Within TPSSh, BeCd3S4 [P-43m] is found to have a V/N of 22.5 Å^3/atom. Within PBEsol, Cs2PbCrCl6 [Fm-3m] (spins ferromagnetic) is found to have a V/N of 29.1 Å^3/atom.